Simulation summary

Q: What does DFT (r2SCAN) give for Pd-doped Σ11 (113)[1-10] symmetric tilt grain boundary in fcc Rh (most open Rh substitutional site, solute coverage 1/0.84 nm⁻²) (remark: this method missed its lab check)?
A: The segregation energy relative to a substitutional site in bulk Rh (negative = favorable segregation) is -0.17 eV.